[r2SCAN] MgAg7Zn4 [Cmmm]: net spin moment = 0.0 μB/atom
[HSE06] triclinic BePt₇(SO₄)₈ [P1̄, no. 2]: net spin moment = 0.0 μB/atom
[r2SCAN] orthorhombic YAg₇Al₅ [Imm2, no. 44]: net spin moment = 0.0 μB/atom
[r2SCAN] trigonal Y₄C [P3̄m1, no. 164] (remark: the magnetic order is undecided): net spin moment = 0.3 μB/atom
[r2SCAN+rVV10] monoclinic Zn₂Sn₂Sb₃As [C2, no. 5]: net spin moment = 0.0 μB/atom
[r2SCAN] hexagonal Cu₂HfSn [P6₃/mmc, no. 194]: net spin moment = 0.0 μB/atom
[r2SCAN+rVV10] trigonal TlAlS [P31m, no. 157]: net spin moment = 0.0 μB/atom
[PBEsol] hexagonal CaHf₃N₄ [P6₃/mmc, no. 194]: net spin moment = 0.0 μB/atom
[r2SCAN] monoclinic TlSmW₂O₈ [C2/m, no. 12] (remark: 4f moments left out): net spin moment = 0.0 μB/atom
[r2SCAN] tetragonal Ti₂FeRu₄RhB₂ [P4/mbm, no. 127]: net spin moment = 0.0 μB/atom; vs measured: saturation moment per atom 0.06 μB (5 K, at 7 T)
[PBEsol] ScNi2Al [Fm-3m]: net spin moment = 0.0 μB/atom
[r2SCAN] beta-PtAl: net spin moment = 0.0 μB/atom
[r2SCAN] monoclinic SrMg₆Ga₂ [C2/m, no. 12]: net spin moment = 0.0 μB/atom
[PBEsol] orthorhombic Y₁₆Si₃₁P [Fmm2, no. 42]: net spin moment = 0.0 μB/atom
[r2SCAN+rVV10] layered perovskite Sr2MoO4 [I4/mmm]: net spin moment = 0.0 μB/atom
[r2SCAN] monoclinic Zr₁₅PdSi₁₆ [C2, no. 5]: net spin moment = 0.0 μB/atom